Calculated properties

| compound | symmetry | theory | anisotropic Migdal–Eliashberg critical temperature Tc calculated with r²SCAN [K] |
|---|---|---|---|
| monoclinic zirconium nitride (Zr6N5) | C2/m | anisotropic Eliashberg theory in r²SCAN | 4.6 |
| trigonal Nb5C4N | P-3m1 | anisotropic Eliashberg theory in r²SCAN | 4.3 |